Simulation summary

Compound & Space group & System & Method & Remark & Result & experimental value \\
\hline
PdSe2 & #12 & - & DFT-PBEsol & - & density of states within about 0.4 eV of the Fermi level 0.401 states/eV per atom & - \\
α-Li6UO6 & - & - & DFT-HSE06 & - & calculated smallest direct gap 4.163 eV & - \\
Ti2V2C3 & #160 & (0001) biaxial strain, ε = +2% & PET-OMat-S (machine-learned potential) & - & energy relative to the unstrained cell 11.36 meV/atom; mean in-plane stress, positive in tension 8.101 GPa & - \\
Sr2LaWO6 & #12 & (001) biaxial strain, ε = -1% & AM05 & - & density of states within about 0.2 eV of the Fermi level 0.408 states/eV per atom & - \\
MnB2GeO6 & R-3 & no spin & DFT-PBEsol & - & energy relative to the ferromagnetic start 1991 meV per Mn atom & - \\
Ba2IrPdO6 & #225 & with the lattice vectors of Ba2IrNiO6 & DFT-PBEsol & doubtful & Poisson's ratio (Hill average) 0.386; longitudinal speed of sound in a polycrystal 5.299 km/s; transverse speed of sound in a polycrystal 2.287 km/s; elastic Debye temperature 330.0 K & - \\
BaMgF4 & #63 & - & DFT-PBEsol & - & bulk modulus 55 GPa & BaMgF4 (orthorhombic, Cmc21): bulk modulus 60.65 GPa (293 K, adiabatic, Hill average of measured single-crystal constants, ultrasonic pulse) \\
CdTa2Mo & #123 & with the lattice vectors of CdZr2Mo & MS-B86bl & - & density of states within about 0.2 eV of the Fermi level 0.483 states/eV per atom & - \\
Mg6SSeTe4 & P3m1 & +3.38% shear strain between [0001] and [11-20] & mBJ & - & mean electron effective mass 0.34 m_e & - \\
C10H24N2NiO6 & #5 & P = 1 GPa & r²SCAN+rVV10 & - & lowest optical phonon at the zone centre (negative if imaginary) -56.18 cm⁻¹ & - \\
HfNiGe2 & #31 & +3% biaxial strain in (100), no Poisson relaxation & PET-OMAD-S (machine-learned potential) & - & energy relative to the unstrained cell 20.79 meV/atom; mean in-plane stress, positive in tension 6.500 GPa & - \\
MnCo4Al2Ga & #47 & - & PET-OMat-S (machine-learned potential) & without LO-TO splitting & highest zone-center phonon frequency 353 cm-1 & - \\